| crystal | system | method | remark | saddle-point energy with respect to the gaseous reactant [eV] | TS energy shift, covered minus clean surface, gas-referenced [eV] |
|---|---|---|---|---|---|
| the reaction CH3OH* → CH3* + OH* on Ru(10-15) precovered with 2.2 tmm per nm² | 1.35 nm² cell, tmm: trimethylenemethane | rev-vdW-DF2 | this method missed its lab check on clean surfaces' barriers; the layer has a lower arrangement that the search missed; counts from the reactant's rearranged layer; the search may have missed a lower arrangement of the layer | 0.61 | 0.45 |